First-principles data

At the rev-vdW-DF2 level, the splitting of adsorbed CH₃NH into adsorbed CH₂NH and one hydrogen adatom on the silicon-terminated (210) face of TiSi (axis lengths b < c < a) (remark: not checked against measurements) shows a reaction energy with each species adsorbed separately of 0.33 eV. According to rev-vdW-DF2, the reaction W(C6H6)* → W(cyclo[CCHCHCHCHCH])* + H* on Si-terminated tetragonal WSi2(112) (remark: this method puts whole depositions too far uphill) has a reaction energy with each species adsorbed separately of -0.28 eV. According to ωB97M-V//r²SCAN+rVV10, the etch step (*Si)SiCl3 → *SiCl + SiCl2(g) (SiCl2 leaving; once the site has reacted with 2 HCl) on (2×1) Si(100) with Cl on every dimer atom, one each (1.18 nm² supercell) (remark: r2SCAN+rVV10 missed its lab check on desorption; includes the strain of a crowded layer) has a reaction energy including product desorption of 1.27 eV and an energy change on desorption of the gaseous product of 0.43 eV. According to optB88-vdW//rev-vdW-DF2, dissociation of adsorbed SiHBr₃ into SiBr₃* and H* on Si-terminated Mo₃Si(110) (remark: not checked against measurements) has a reaction energy with each species adsorbed separately of -1.09 eV.